Simulation summary

Q: What does HSE06 on r2SCAN+rVV10 geometries give for layered hexagonal AlN alloyed with Mg and Ta (25% and 12.5% of the cation sublattice, respectively), flat layers imposed (clamped to the wurtzite phase's (0001) plane at 0% biaxial strain, one quasi-random Al30Mg12Ta6N48 cell) (remark: not checked against measurements)?
A: The energy relative to the wurtzite film is 228.8 meV per formula unit.

Q: What does DFT (r2SCAN) give for layered hexagonal AlN alloyed with Zn and Si (8.33% and 8.33% of the cation sublattice, respectively), flat layers imposed (clamped to the wurtzite phase's (0001) plane at -1% biaxial strain, one quasi-random Al40Zn4Si4N48 cell) (remark: not checked against measurements)?
A: The energy relative to the wurtzite film is 534.0 meV per formula unit.